Computed values

Task: estimate the DFT (PBEsol) result for ZrTi4 in C2/m.
Answer: density of states within about 0.4 eV of the Fermi level 1.528 states/eV per atom

Q: What does DFT (r2SCAN) give for iron replacing osmium in Gd1 Os2 Si2 in I4/mmm, No. 139 (1 in 10)?
A: The density of states within about 0.4 eV of the Fermi level is 0.543 states/eV per atom, the spin polarisation near the Fermi level is -16.03 %, the net spin moment of the cell is 37.2 μB and the largest spin moment on one atom is 6.818 μB.

Q: What does LAK give for N4 Sc5 in R3̄m, No. 166?
A: The density of states within about 0.4 eV of the Fermi level is 0.350 states/eV per atom.

Q: What does optPBE-vdW give for Co1 Pt5 in P6̄2m, No. 189?
A: The density of states within about 0.4 eV of the Fermi level is 1.478 states/eV per atom, the spin polarisation near the Fermi level is -34.16 % and the largest spin moment on one atom is 2.081 μB.

Task: estimate the r2SCAN+SOC result for Ir2 Pd1 Zn4 in I4/mmm, No. 139.
Answer: density of states within about 0.4 eV of the Fermi level 0.255 states/eV per atom

Task: estimate the hybrid DFT (HSE06) result for Na substituting for Mo in β-MoB2 in R-3m (1 in 8).
Answer: density of states within about 0.4 eV of the Fermi level 0.192 states/eV per atom

Q: What does DFT (PBEsol) give for Ni1 Rh3 V4 in Amm2, No. 38?
A: The density of states within about 0.4 eV of the Fermi level is 1.043 states/eV per atom and the energy of mixing from VRh and VNi in the Cmmm structure is 16.08 meV/atom.

Task: estimate the WC result for a neutral Pd vacancy in SrMgPdSi2 in I-4m2 (25-atom cell).
Answer: density of states within about 0.4 eV of the Fermi level 0.329 states/eV per atom